{"formula": "orthorhombic PtSr2O2S2", "sg": "Imm2", "case": "+1% uniaxial strain along [001], other dimensions held", "xc": "GGA-PBE", "remark": "doubtful", "electronic DOS in a window of about ±0.2 eV centered on the Fermi energy [states/eV per atom]": 0.121}
{"formula": "ZrTi2Nb2N5", "sg": "R3m", "case": "-2.4% uniaxial strain along [0001]", "xc": "LAK", "remark": "doubtful: the k-mesh, or the interpolation on it, may be too coarse", "electronic DOS in a window of about ±0.2 eV centered on the Fermi energy [states/eV per atom]": 0.425}